Simulation summary

YScRuAg (space group #99), (110)-oriented surface, 11.7 Å film by DFT (PBEsol) → calculated energy band gap 0.00 eV
La4MoSeS2Te8 (space group #8) by rev-vdW-DF2 → avg. distance from Se to its 5 NNs 3.092 Å, avg. distance from Mo to its 5 NNs 2.827 Å
perovskite GdTiO3, (001)-oriented surface, 10.7 Å film by DFT (PBEsol) → surface energy γ 1.36 J/m²
TaNbW4 (space group #164) by r2SCAN+D3(BJ) → DOS within ~0.2 eV of EF 0.417 states/eV per atom